Task: estimate the ωB97M-V/C-PCM//B3LYP-D4 result for the transformation of H2O plus Ti(OH)(OSiH3)3 into SiH3(OH) plus Ti(OH)2(OSiH3)2 under aqueous conditions (undissociated molecules at 1 mol/L in pure water, no explicit solvent) (remark: checked against only a few measurements).
Answer: G(products) − G(reactants) at 25 °C 12.3 kJ/mol

Task: estimate the r2SCAN-D4/SMD//B3LYP-D4 result for the transformation of SiHF3 plus NH2OH into SiF3(ONH2) plus H2 under aqueous conditions (undissociated molecules at 1 mol/L in pure water, no explicit solvent) (remark: checked against only a few measurements).
Answer: G(products) − G(reactants) at 25 °C -75.8 kJ/mol